Computed values

Formula, Symmetry, Case, Functional, Result
1T-PtS₂, -, N substituting for S, r²SCAN+rVV10 with HSE06 band edges, PL band width W(300 K) for hole capture by the -1 state 0.29 eV
orthorhombic Ag2SO4, Fddd, "neutral Ag vacancy, Ag-rich", r2SCAN, formation energy before relaxation 1.09 eV